Computed values

Zn3NiSr2Ge4 in P-4m2, #115 by r2SCAN => stiffness coefficient c11 106 GPa, stiffness coefficient c12 51.7 GPa, stiffness coefficient c13 50.7 GPa, stiffness coefficient c33 118 GPa, stiffness coefficient c44 37.0 GPa, stiffness coefficient c66 33.7 GPa
AlAg2CaF8 in P2/m, #10 by r2SCAN => θCW 351 K
Zn4Au2Ca in P4_2/mnm, #136 by r2SCAN => imaginary part of the dielectric constant due to interband transitions at 3 eV 11, imaginary part of the dielectric constant due to interband transitions at 5 eV 3.7
Pb3Po2Br2 in C2/m, #12 by HSE06 => calculated bandgap energy 1.1 eV
AlAuAg4 in Cmmm, #65 by r2SCAN => average Bader charge of Ag -0.08 e, average Bader charge of Au -0.99 e, average Bader charge of Al 1.30 e
SbS24Cl3 in R3m, #160 by r2SCAN+rVV10 => calculated direct gap Eg^dir 2.61 eV, calculated electronic band gap Eg with SOC included 2.42 eV
Al3PdNb12 in Pmmm, #47 by r2SCAN => stiffness coefficient c11 296 GPa, stiffness coefficient c12 112 GPa, stiffness coefficient c13 116 GPa, stiffness coefficient c22 297 GPa, stiffness coefficient c23 113 GPa, stiffness coefficient c33 293 GPa
Ti8Sr5Ba3O24 in P4/mmm, #123 by r2SCAN => effective mass of electrons 0.71 mₑ